First-principles data

Within PBEsol, the V-Cr compound VCr2 (Fd-3m, no. 227) (remark: without LO-TO splitting) is found to have a highest-frequency Γ mode without LO–TO splitting of 475 1/cm.
HfSn2GeO8 (Cmmm) was studied in r2SCAN, where its minimum optical phonon frequency ω_min at the Γ point (imaginary modes negative) equals 93.75 1/cm, its lattice thermal conductivity (κ_xx + κ_yy + κ_zz)/3 at room temperature equals 18.50 W/(m K) and its direction-averaged lattice contribution to the thermal conductivity at room temperature with every element isotopically pure equals 18.88 W/(m K).
Within HSE06, LiCaAs (lithium calcium arsenide) (P4/nmm, no. 129) is found to have a computed minimum direct band gap of 1.836 eV.
Cu2HgSnSe2Te2 (Fmm2, no. 42) was studied in SevenNet-0 (machine-learned potential), where its bulk modulus K equals 45 GPa.
Within LDA, FeSi-type rhenium monosilicide is found to have an E_form of -0.34 eV per atom. Measurements on it find a formation enthalpy of -52.718 kJ/mol, or -0.2732 eV/atom.
Within optB88-vdW, InGaAl3P5 (indium gallium aluminum phosphide) (Imm2, no. 44) (+0.5% biaxial strain in the (001) plane) is found to have a computed E_gap of 1.65 eV.
Within BEEF-vdW, Pt2TeSSe2 (C2/m, no. 12) (remark: doubtful: it relaxed to a cell whose proportions differ from the given one's by over 8%) is found to have an E_form of -0.33 eV per atom.
Within HISS, VTl2F4 (vanadium thallium fluoride) (I4/mmm, no. 139) is found to have an elastic stiffness constant C11 of 106.8 GPa, an elastic stiffness constant C12 of 26.98 GPa, an elastic stiffness constant C13 of 26.53 GPa, an elastic stiffness constant C33 of 54.32 GPa, an elastic stiffness constant C44 of -6.81 GPa and a maximum spin magnetic moment on a single atom of 2.447 Bohr magnetons.
TiNiP (titanium nickel phosphide) (P63/mmc, no. 194) was studied in PET-OMat-S (machine-learned potential) (remark: without LO-TO splitting), where its highest-frequency Γ mode without LO–TO splitting equals 463 1/cm.
Within optB88-vdW, SnHfSi2O7 (C2, no. 5) is found to have an E_form of -2.87 eV per atom.
Within PBEsol, cesium titanium(IV) chloride (P-3m1, no. 164) (remark: without LO-TO splitting) is found to have a highest-frequency Γ mode without LO–TO splitting of 318 1/cm.
Nb4B2SnSb (P-6m2, no. 187) was studied in WC, where its E_form equals -0.50 eV per atom.
the Cu-Au-Ag compound CuAu3Ag8 (C2/m, no. 12) was studied in SOGGA (remark: doubtful: the cell and its end members may not have kept one structure), where its mixing energy relative to AuAg2 and CuAg2 in the Immm structure equals 6.305 meV atom⁻¹.
Ga3Al2P4N (R3m, no. 160) was studied in HSE06, where its E_form equals -0.44 eV per atom.
the Ti-Ru-Pd-Ga compound TiRuPdGa (I-4m2, no. 119) was studied in PET-OMat-S (machine-learned potential), where its minimum optical phonon frequency ω_min at the Γ point (imaginary modes negative) equals 132.4 1/cm.
Within HSE06+D3(BJ), bismuth selenide bromide (R3m, no. 160) is found to have an E_form of -0.67 eV per atom.